Crystal, Space group, Case, Theory, Remark, Result
diamond cubic silicon, "Fd-3m, No. 227", "substitutional S neighboring substitutional Zn, charge +1, spin 1/2, about Cs symmetry, nucleus: S with 3 Si at 2.34 to 2.35 Å and 1 Zn at 2.59 Å, part of the defect, 4.03 Å from the atom with the most spin", PBEsol on HSE06 geometries, probably depends on the cell's size, quadrupole coupling eQVzz/h of ³³S 16.1 MHz; net spin on the atom (in its Voronoi cell) 0.006 electrons
zinc-blende GaP, F-43m, "S on P's site next to S on P's site, charge +1, spin 1/2, about C2v symmetry, nucleus: S with 4 Ga at 2.38 to 2.53 Å, part of the defect, 2.53 Å from the atom with the most spin, mean of 2 alike", HSE06, this charge is never the stable one, quadrupole coupling eQVzz/h of ³³S 6.29 MHz; field-gradient asymmetry η 0.04; net spin on the atom (in its Voronoi cell) 0.105 electrons; net s spin on the atom (in its PAW sphere) 0.022 electrons; net p spin on the atom (in its PAW sphere) 0.040 electrons; net d spin on the atom (in its PAW sphere) 0.006 electrons
4H-silicon carbide, -, "S replacing C neighboring Ti replacing Si, 4H polytype, charge 0, spin 1, on the quasi-cubic site of C and the quasi-cubic site of Si, about C3v symmetry, nucleus: S with 3 Si at 2.16 to 2.17 Å and 1 Ti at 2.31 Å, part of the defect, 2.31 Å from the atom with the most spin", r2SCAN on HSE06 geometries, -, quadrupole coupling eQVzz/h of ³³S 9.41 MHz; net spin on the atom (in its Voronoi cell) 0.118 electrons
wurtzite AlN, P63mc, "S on N's site next to Ti on Al's site, charge 0, spin 1, about C3v symmetry, nucleus: S with 3 Al at 2.20 Å and 1 Ti at 2.35 Å, part of the defect, 2.35 Å from the atom with the most spin", r2SCAN on HSE06 geometries, -, quadrupole coupling eQVzz/h of ³³S 2.78 MHz; net spin on the atom (in its Voronoi cell) 0.082 electrons
monoclinic hafnium oxide, -, "N replacing O neighboring S replacing O, charge 0, spin 1/2, on the O site with 4 Hf at a mean 2.20 Å and the O site with 3 Hf at a mean 2.08 Å, about C1 symmetry, nucleus: S with 5 Hf at 2.43 to 3.07 Å, 1 N at 2.49 Å and 3 O at 2.62 to 2.72 Å, part of the defect, 2.49 Å from the atom with the most spin", PBEsol on HSE06 geometries, this charge is never the stable one, quadrupole coupling eQVzz/h of ³³S -18.6 MHz; net spin on the atom (in its Voronoi cell) 0.374 electrons
α-quartz silica, -, "Hf replacing Si neighboring S replacing O, charge -1, spin 1/2, about C1 symmetry, nucleus: S with 1 Si at 2.06 Å and 1 Hf at 2.42 Å, part of the defect, 2.42 Å from the atom with the most spin", DD-PBE0 on HSE06 geometries, this charge is never the stable one, quadrupole coupling eQVzz/h of ³³S -14.8 MHz; net spin on the atom (in its Voronoi cell) 0.115 electrons
carbon, "Fd-3m, No. 227", "substitutional S, charge -1, spin 1/2, about C2v symmetry, nucleus: S with 4 C at 1.71 to 1.80 Å, part of the defect and with the most spin", r2SCAN on HSE06 geometries, probably depends on the cell's size, quadrupole coupling eQVzz/h of ³³S 12.7 MHz; net spin on the atom (in its Voronoi cell) 0.265 electrons
magnesium oxide, "Fm-3m, No. 225", "S replacing O, charge +3, spin 1/2, about C1 symmetry, nucleus: S with 1 O at 1.69 Å and 6 Mg at 2.20 to 2.74 Å, part of the defect and with the most spin", HSE06, "this charge is never the stable one; the sign means little, as η is near 1", quadrupole coupling eQVzz/h of ³³S -50.1 MHz; field-gradient asymmetry η 0.94
wurtzite ZnO, P63mc, "Na on Zn's site next to S on O's site, charge 0, spin 1/2, about C3v symmetry, nucleus: S with 3 Zn at 2.28 Å and 1 Na at 2.60 Å, part of the defect and with the most spin", PBEsol on HSE06 geometries, this charge is never the stable one; not a gapped ground state in this method, quadrupole coupling eQVzz/h of ³³S -7.82 MHz; net spin on the atom (in its Voronoi cell) 0.299 electrons